crystal & case & method & remark & energy relative to the bulk rutile (P42/mnm) phase and free HF at 0 K [meV per cation] & energy of the crystal that it was cut from relative to the bulk rutile (P42/mnm) phase [meV per cation] \\
\hline
free-standing (100)-cut slab of Pbca TiO$_{2}$ (brookite) containing 6 layers of metal atoms & indexed on a 9.2 × 5.4 × 5.1 Å cell, with 1 HF taken up on each face per 28 Å² cell & PBEsol on r²SCAN+rVV10 geometries & not checked against measurements; these methods wrongly put other TiO2 phases below rutile & -4.8 & -41.9 \\